## PbSnSSe in Amm2, +0.8% uniaxial strain along [100]
rev-vdW-DF2 results
hole effective mass (harmonic mean over directions): 0.146 mₑ
strain energy per atom: 0.258 meV per atom
uniaxial stress σ (positive in tension): 0.421 GPa

## MgZnSe2 in R3m
DFT (PBE) results
hole effective mass (harmonic mean over directions): 0.321 mₑ

## Au4Ga4Se6TeS in Amm2
DFT (PBE) results
hole effective mass (harmonic mean over directions): 0.659 mₑ

## Ga4P2AsSb in P-42m
DFT (PBEsol) results
remark: doubtful: the gap is so narrow that the bands may be inverted
hole effective mass (harmonic mean over directions): 0.081 mₑ

## layered alpha-LiAlO2
DFT (PBEsol) results
hole effective mass (harmonic mean over directions): 1.716 mₑ

## Pb2CaMoO6 in Fm-3m
DFT (r2SCAN) results
remark: doubtful
hole effective mass (harmonic mean over directions): 1.924 mₑ

## Sc2Sb2S3Te3 in Cm
DFT-LDA results
hole effective mass (harmonic mean over directions): 0.233 mₑ

## fluorite-type MgF2
rev-vdW-DF2 results
hole effective mass (harmonic mean over directions): 2.010 mₑ

## Sc2InGaO6 in P-3m1, +1.6% biaxial strain in the (0001) plane, other dimensions held
DFT (PBEsol) results
hole effective mass (harmonic mean over directions): 0.638 mₑ
strain energy per atom: 8.324 meV per atom
average in-plane stress (tensile positive): 6.832 GPa

## Al4P3As in Amm2
GLLB-SC results
hole effective mass (harmonic mean over directions): 0.354 mₑ

## Ge2Bi2Te5 in Cm
DFT (PBEsol) results
remark: doubtful: the gap is so narrow that the bands may be inverted
hole effective mass (harmonic mean over directions): 0.137 mₑ

## MoSSe in P-6m2
DFT-LDA results
hole effective mass (harmonic mean over directions): 0.806 mₑ

## PbMgSeTe in R3m
DFT (PBEsol) results
hole effective mass (harmonic mean over directions): 0.274 mₑ

## InS, sheet, -1.6% uniaxial strain in its plane, at right angles to a shortest lattice vector
DFT (PBE) results
remark: doubtful
hole effective mass (harmonic mean over directions): 4.105 mₑ

## Li2Be2GeS in P4mm
RPBE results
hole effective mass (harmonic mean over directions): 0.474 mₑ

## In3AlN4 in Cmmm
DFT (PBE) results
remark: doubtful: the gap is so narrow that the bands may be inverted
hole effective mass (harmonic mean over directions): 0.455 mₑ

## In3AlO6 in R3, +0.8% biaxial strain in the (0001) plane
DFT (PBEsol) results
remark: doubtful
hole effective mass (harmonic mean over directions): 2.497 mₑ

## α-BeSO4
TPSS results
remark: doubtful
hole effective mass (harmonic mean over directions): 6.964 mₑ

## PtZnO2 in P4/nmm, -1.5% biaxial strain in the (001) plane
rev-vdW-DF2 results
remark: doubtful
hole effective mass (harmonic mean over directions): 0.373 mₑ

## monoclinic In2Ge2O7, +3.6% biaxial strain in the (010) plane
DFT (PBE) results
remark: doubtful
hole effective mass (harmonic mean over directions): 0.934 mₑ

## ZrSn3S4Se4 in P3m1, +2.4% biaxial strain in the (0001) plane, other dimensions held
optB86b-vdW results
hole effective mass (harmonic mean over directions): 0.278 mₑ

## LaNbO4 in P-4m2, on the lattice of LuNbO4
revTPSS results
remark: doubtful
hole effective mass (harmonic mean over directions): 1.020 mₑ

## La4LuSc3O12 in P-1, +4.5% shear strain between [010] and [100]
DFT (r2SCAN) results
remark: doubtful
hole effective mass (harmonic mean over directions): 1.244 mₑ

## WMoSe2Te2 in P3m1, -0.75% uniaxial strain along [11-20]
rev-vdW-DF2 results
hole effective mass (harmonic mean over directions): 1.214 mₑ
strain energy per atom: 0.632 meV per atom
uniaxial stress σ (positive in tension): -1.129 GPa

## GaBN2 in P-6m2
DFT (PBEsol) results
remark: doubtful
hole effective mass (harmonic mean over directions): 0.516 mₑ

## Ge3Si7 in Cm
GFN1-xTB (tight binding) results
hole effective mass (harmonic mean over directions): 0.231 mₑ

## K4HgAs2 in R-3m
PBE+D3 results
hole effective mass (harmonic mean over directions): 1.752 mₑ

## Bi2CdS4 in I-42d
revPBE results
hole effective mass (harmonic mean over directions): 0.703 mₑ

## In2TeSe in Cm, -1.6% uniaxial strain along [100]
PBE+D4 results
remark: doubtful: the gap is so narrow that the bands may be inverted
hole effective mass (harmonic mean over directions): 0.107 mₑ

## Ge2SSe in P21/m, +0.75% uniaxial strain along [010]
rev-vdW-DF2 results
hole effective mass (harmonic mean over directions): 0.465 mₑ
strain energy per atom: 0.191 meV per atom
uniaxial stress σ (positive in tension): 0.382 GPa

## K3Sb2Cl9 in P321, -3% biaxial strain in the (0001) plane
optB88-vdW results
hole effective mass (harmonic mean over directions): 0.967 mₑ

## ScTeCl, sheet, +2% uniaxial strain along a shortest lattice vector, other dimensions held
r²SCAN+rVV10 results
hole effective mass (harmonic mean over directions): 1.682 mₑ